Computed values

According to r²SCAN, tetragonal Ba$_{2}$La$_{4}$Sb$_{3}$O$_{2}$ (I4/mmm) has a lattice parameter along the a axis of 4.974 Å, a lattice constant c of 27.32 Å, a calculated density of 6.033 g cm⁻³, a mean nearest-neighbour (NN) spacing of 2.809 Å and a smallest interatomic separation of 2.524 Å. At the r2SCAN+D3(BJ) level, Sb substituting for Te (site 2 of 2) in Mo4S5SeTe2 (Pm) (1 in 4) shows a lattice parameter along the a axis of 5.650 Å, a unit-cell edge length b of 3.257 Å, a lattice constant c of 12.99 Å, an average bond length at the dopant site (3 nearest neighbors) of 2.769 Å and a relative variation of the volume per atom of -0.766 %. According to r2SCAN+D3(BJ), the point defect Sb$_\text{Nb}$ (site 1 of 2) in monoclinic Nb$_{2}$WMoS$_{8}$ (Pm) (1-in-4 replacement) has a lattice parameter along the a axis of 5.763 Å, a unit-cell edge length b of 3.296 Å, a lattice constant c of 12.20 Å, an average bond length at the dopant site (6 nearest neighbors) of 2.573 Å and a relative variation of the volume per atom of 3.204 %. According to r²SCAN, the point defect Mo$_\text{W}$ in monoclinic Ta$_{2}$W (C2/m) (1-in-12 replacement) has a lattice parameter along the a axis of 10.35 Å, a unit-cell edge length b of 3.235 Å, a lattice constant c of 6.542 Å, an average bond length at the dopant site (8 nearest neighbors) of 2.779 Å and a relative variation of the volume per atom of -0.063 %.